Task: estimate the r2SCAN result for S on C's site next to interstitial F in 4H-SiC (space group P63mc) (4H polytype, charge -1, on the C site with 4 Si at 1.88 to 1.90 Å).
Answer: QTAIM charge of a single Si atom 1.7 Å away from the defect centre 2.74 e, Si Bader charge (mean of 2 atoms, 2.2 Å from defect centre) 2.69 e, C Bader charge (mean of 4 atoms, 2.6 Å from defect centre) -2.69 e, Si Bader charge (mean of 2 atoms, 2.8 Å from defect centre) 2.75 e, QTAIM charge of a single Si atom 3.1 Å away from the defect centre 2.71 e and QTAIM charge of a single Si atom 3.4 Å away from the defect centre 2.09 e

Task: estimate the r2SCAN result for Hf-site Si (Si_Hf) in hafnium(IV) carbide (HfC) (space group #225).
Answer: Si Bader charge 2.36 e, atomic magnetic moment of silicon 0 μB, Ω_rel -4.3 Å^3 and nearest Si–C separation 2.00 Å

Task: estimate the r2SCAN on r2SCAN+rVV10 geometries result for a Si atom (in C3H9Si; bonded to 3 C, and to 3 Ru of the surface) of the adsorbed product of the step SiMe3(NMe2) → SiMe3* + NMe2* on bare Ru(0001) (coverage 0.99 per nm²) (remark: the product may have lower forms).
Answer: Q_Bader of Si (ground state) 2.09 e, final-state partial charge on Si from Bader analysis, including the charge of the core hole 1.15 e and ΔN_Bader of the adsorbate (core-hole state minus ground state, overestimates charge transfer) 1.05

Task: estimate the r2SCAN on r2SCAN+rVV10 geometries result for a Si atom (in I3Si; bonded to 3 I, and to O of the surface) of reacted SiI4 (split into I3Si (on O) and I (on Hf)) on amorphous HfO₂ with 6.7 OH groups/nm² (coverage 0.84 per nm²) (remark: one small patch, and a learned potential made the glass; other products may be lower).
Answer: Q_Bader of Si (ground state) 2.31 e, final-state partial charge on Si from Bader analysis, including the charge of the core hole 1.19 e and ΔN_Bader of the adsorbate (core-hole state minus ground state, overestimates charge transfer) 0.30

Q: What does r2SCAN give for F on O's site next to Si on Y's site in cubic Y2O3 (space group Ia-3) (charge -2, on the Y site with 6 O at 2.25 to 2.33 Å, atom: Si with 2 O at 1.77 to 1.79 Å, part of the defect)?
A: The QTAIM atomic charge of Si in the ground state is 0.54 e.

Q: What does r2SCAN on r2SCAN+rVV10 geometries give for a surface Si atom (bonded to 3 N, and to O of the adsorbate; 0.3 Å below the adsorbate-free surface's top heavy atom; Si-N 1.69 to 1.78 Å, Si-adsorbate O 1.68 Å) beside intact adsorbed Mo(CO)6 on β-Si₃N₄ (0001) surface without adsorbates (coverage 0.67 per nm²) (remark: the surface is metastable, as it has a lower form; at best metastable, as a reacted form is lower)?
A: The Q_Bader of Si (ground state) is 3.07 e and the final-state partial charge on Si from Bader analysis, including the charge of the core hole is 2.99 e.

Q: What does r2SCAN on r2SCAN+rVV10 geometries give for a surface Si atom (bonded to H and 3 Si; 2.0 Å below the adsorbate-free surface's top heavy atom) beside reacted Cl2 (split into 2 × Cl (on Si)) on Si(110), with one H on each top Si atom (coverage 0.80 per nm²) (remark: other products may be lower)?
A: The Q_Bader of Si (ground state) is 0.55 e and the final-state partial charge on Si from Bader analysis, including the charge of the core hole is -0.78 e.

Task: estimate the r2SCAN on r2SCAN+rVV10 geometries result for a Si atom (in Cl2HSi; bonded to H and 2 Cl, and to O of the surface) of reacted SiHCl3 (split into Cl2HSi (on O) and Cl (on Zn)) on fluorinated wurtzite-phase ZnO(10-10) carrying 11.9 F/nm² (coverage 0.75 per nm²) (remark: the surface is metastable, as it has a lower form; other products may be lower).
Answer: Q_Bader of Si (ground state) 2.91 e, final-state partial charge on Si from Bader analysis, including the charge of the core hole 2.47 e and ΔN_Bader of the adsorbate (core-hole state minus ground state, overestimates charge transfer) 0.30

Task: estimate the r2SCAN result for vacancy-mediated Si diffusion in platinum dialuminide (PtAl₂) (space group #225) (on Al's site, paired with a vacancy of Al).
Answer: Q_Bader(Si), lowest-energy state 0.77 e, μ(Si) in the lowest-energy state 0 μB, relaxation volume in the lowest-energy state -9.0 Å^3, shortest Si–Pt interatomic distance in the most stable configuration 2.47 Å and shortest Si–Al interatomic distance in the most stable configuration 2.91 Å

Q: What does r2SCAN give for interstitial Si in amorphous Ru₅₀Zr₅₀ (relaxed from the largest voids, mean over sites) (remark: a learned potential made the glass)?
A: The Bader charge of Si at the transition state of the easiest hop is -0.66 e, the volume assigned to silicon by Bader partitioning at the transition state of the lowest-activation-energy hop is 18.2 Å^3, the local magnetic moment of Si at the transition state of the lowest-barrier jump is 0 μB and the nearest-neighbor distance of Si at the saddle point of the lowest-barrier hop is 2.35 Å.

Q: What does r2SCAN on r2SCAN+rVV10 geometries give for a Si atom (in C4H13N2Si; bonded to H and 2 N, and to Ti of the surface) of the adsorbed product of the step SiH(NMe2)3 → SiH(NMe2)2* + NMe2* on bare, unpassivated (100) TiN (coverage 0.86 per nm²) (remark: the program warned about the relaxation's electronic state; the product may have lower forms)?
A: The Q_Bader of Si (ground state) is 1.73 e.

Q: What does r2SCAN on r2SCAN+rVV10 geometries give for a surface Si atom (bonded to 4 O, and to 2 N of the adsorbate; 1.2 Å below the adsorbate-free surface's top heavy atom) beside intact adsorbed Ta(NMe2)5 on dried amorphous SiO2, with strained, exposed Si and 1.4 free OH per nm² (coverage 0.69 per nm²) (remark: one small patch, and a learned potential made the glass; the surface is metastable, as it has a lower form; at best metastable, as a reacted form is lower)?
A: The Q_Bader of Si (ground state) is 3.18 e and the final-state partial charge on Si from Bader analysis, including the charge of the core hole is 3.06 e.

Task: estimate the r2SCAN on r2SCAN+rVV10 geometries result for a Si atom (bonded to 3 C and Cl) of intact adsorbed SiMe3Cl on bare, unpassivated (111) Cu₂O (coverage 0.81 per nm²) (remark: another termination may be more stable; the surface is metastable, as it has a lower form; includes a rearrangement of the slab; at best metastable, as a reacted form is lower; less sure, as electrons probably drifted into a level that the hole pulls down).
Answer: final-state partial charge on Si from Bader analysis, including the charge of the core hole 1.80 e and ΔN_Bader of the adsorbate (core-hole state minus ground state, overestimates charge transfer) 0.22

Q: What does r2SCAN on r2SCAN+rVV10 geometries give for a surface Si atom (bonded to 3 Co and 2 Si, and to Cl of the adsorbate; 0.1 Å below the adsorbate-free surface's top heavy atom; one of 2 alike) beside intact adsorbed WOCl4 on bare CoSi₂(111) slab whose topmost trilayer is Si–Co–Si (coverage 0.91 per nm²) (remark: partly dissociated, with a bond stretched by over 18%; at best metastable, as a reacted form is lower)?
A: The Q_Bader of Si (ground state) is 0.71 e and the final-state partial charge on Si from Bader analysis, including the charge of the core hole is -0.15 e.

Task: estimate the r2SCAN result for a Si–vacancy defect pair (Si_Zr–Va_O) in monoclinic zirconium(IV) oxide (space group #14) (charge 0, on the O site with 3 Zr at 2.05 to 2.16 Å, atom: Si with 3 O at 1.69 to 1.80 Å, part of the defect).
Answer: QTAIM atomic charge of Si in the ground state 1.87 e